Computed values

compound  system  method  remark  result
one P-for-Si substitution 1.9 Å deep in PtSi(011) with Si termination  c > a > b cell setting  r2SCAN+rVV10 on rescaled rev-vdW-DF2 geometries  the same calculation in rev-vdW-DF2 missed its lab check on pure metals  substitution energy (P taken from gaseous PH3 minus 3/2 H2, Si returned to solid Si) 0.70 eV; segregation energy (from the like site 5.1 Å deep, negative if this site is favored) -0.19 eV
OH-terminated amorphous HfO2 (6.7 OH nm⁻²)  trimethylamine adsorbed, 1.19 nm² periodic slab, gas held at 10 Pa  transition-state theory on r2SCAN+rVV10  not checked against measurements; one patch of a glass that a learned potential made  log10 of the equilibrium fractional coverage by the intact molecule, ignoring reactions (250 °C) -2.4
bare bixbyite In2O3(111)  ligand transfer O* + NbCl5 → O-NbCl4* + Cl*, which hands Cl to a top In atom (originally bonded to 5 O), 1.78 nm² cell  RPBE//r2SCAN+rVV10  not checked against measurements  adsorption energy before reaction (negative if bound) -0.90 eV
first transition state in the aqueous cleavage of the Ge-N bond of Ge(OH)3-NHGe(OH)3 (a cluster model of the oxidised surface of a nitride of Ge) by acid hydrolysis with H3O⁺  3 further explicit waters, etchant at 1 mol/L, associative path; at this point: Ge-O forms  ωB97M-V/SMD//B3LYP-D4  -  Ge-N Wiberg bond order (bond to the leaving group) 0.58; intrinsic atomic orbital charge on the central Ge 1.75 e; intrinsic atomic orbital charge on the leaving N -0.89 e; Ge-O Wiberg bond order (forming bond) 0.09